Simulation summary

compound; system; functional; remark; result
bcc Mo Σ13 (510)[001] symmetric tilt grain boundary containing Rh; Γ = 1/0.76 atoms/nm²; RPBE; the same calculation in r2SCAN missed its lab check; segregation energy from a substitutional site in bulk Mo (negative if bound) (most stable site) -0.92 eV
the reaction (CH3)2NNH2* → N(CH3)2* + NH2* on Ru(0001) precovered with 2.9 PF3 per nm²; 1.02 nm² cell; harmonic transition-state theory on optB88-vdW//rev-vdW-DF2; "the same calculation in rev-vdW-DF2 missed its lab check on clean surfaces' barriers; may be too fast, as any rise to the separated fragments isn't counted"; "log10 of the forward rate constant in s⁻¹ (200 °C) 9.7; log10 of the forward rate constant in s⁻¹ (300 °C) 10.3; log10 of the forward rate constant in s⁻¹ (400 °C) 10.8"